Computed values

Measurements on BaZrO3 (Pm-3m) find a density of 6.26 g/cm³ (pycnometry) and a = 4.193 Å (cubic perovskite).
Task: estimate the PBE result for cubic perovskite barium zirconium oxide.
Answer: crystallographic density D_x 6.092 g/cm^3, mean distance to the closest neighbouring atom 2.287 Å, lattice constant a 4.224 Å and average distance from the Ba site to its 5 nearest neighbors 2.987 Å

Measurements on GaN (zincblende, wurtzite) find a density of 6.1 g/cm³ (300 K).
Task: estimate the rev-vdW-DF2 result for gallium mononitride (GaN) (P63/mmc).
Answer: crystallographic density D_x 4.396 g/cm^3, mean distance to the closest neighbouring atom 1.849 Å, lattice constant a 3.203 Å, length of lattice vector c 7.118 Å and average distance from the Ga site to its 3 nearest neighbors 1.849 Å